DFT (PBEsol) gives randomly distributed substitutional Ge on Mo sites in cubic Mo (space group #229) (12.0 for every 100 atomic sites of the perfect crystal) a shortest distance from Ge to the nearest Ge of 2.71 Å, a shortest distance from Ge to the nearest Mo of 2.61 Å and a shortest distance from Mo to the nearest Mo of 2.60 Å.